- GaB2Sb2P (Amm2): rVV10 electronic DOS in a window of about ±0.4 eV centered on the Fermi energy 0.318 states/eV per atom